Calculated properties

## ScPoBr (Pmmn), sheet, 2 layers
BEEF-vdW results
E_vac − E_CBM: 4.68 eV

## tetragonal In2GaPSb2 (100) (I-4m2), film 10.9 angstroms in thickness
LDA results
E_vac − E_CBM: 4.39 eV

## SrScCuSeTe2 (Cmcm), (110) surface, 4.0 Å film
HSE06 results
E_vac − E_CBM: 3.50 eV

## K2NaSbO4 (I-4), (100) surface, 6.1 Å film
HISS+SOC results
E_vac − E_CBM: 2.27 eV

## rhombohedral La2AsBi (11-20) (R-3m), film 8.9 angstroms in thickness
HSE06 results
E_vac − E_CBM: 3.35 eV

## monoclinic NaInSi2O6 (001) (C2/c), film 7.7 angstroms in thickness
HISS results
E_vac − E_CBM: 3.58 eV

## ScZrTaO6 (P42nm), (100) surface, 4.8 Å film
TM results
E_vac − E_CBM: 3.69 eV

## rhombohedral ordered AlP0.2As0.2Sb0.6 (11-20) (R3m), film 8.4 angstroms in thickness
HSE12 results
E_vac − E_CBM: 3.95 eV